TiBeGe in P63/mmc was studied in r2SCAN meta-GGA, where its mean atomic volume equals 13.3 A^3/atom. Within r2SCAN meta-GGA, Na<sub>5</sub>Ca<sub>4</sub>(AsO<sub>4</sub>)<sub>4</sub>F in I-4 is found to have a mean atomic volume of 13.1 A^3/atom. Within r2SCAN meta-GGA, Sr<sub>3</sub>LaO<sub>4</sub> in Pm-3m is found to have a mean atomic volume of 17.0 A^3/atom. Within r2SCAN meta-GGA, YTiTaO6 in Pna21 is found to have a mean atomic volume of 11.7 A^3/atom. Within r2SCAN+U, LuTaV<sub>2</sub>O<sub>6</sub> in R3 is found to have a mean atomic volume of 11.8 A^3/atom. MgAlIrS<sub>4</sub> in Imma was studied in r2SCAN meta-GGA, where its mean atomic volume equals 18.3 A^3/atom. Within vdW-DF-cx, TiTa<sub>3</sub>S<sub>8</sub> in P2/m is found to have a mean atomic volume of 18.7 A^3/atom. Within r2SCAN+rVV10, ordered HgSb<sub>0.5</sub>As<sub>0.5</sub> in Pca2<sub>1</sub> is found to have a mean atomic volume of 26.8 A^3/atom.